Simulation summary

SbAs7 (space group Pm, #6), biaxial ε_∥ = +1.5%, (100) plane | PBE+D3 (remark: doubtful) | density of states within about 0.2 eV of the Fermi level: 0.097 states/eV per atom
ZrWC2 (space group P-6m2, #187), biaxial ε_∥ = +1%, (0001) plane | revPBE | volume: 12.1 Å³ per atom
Cs2ClBr (space group P4/mmm, #123) | HSE06@PBE | calculated smallest direct gap: 5.577 eV
Hg5STe4 (space group R3m, #160) | DFT-LDA | volume: 31.8 Å³ per atom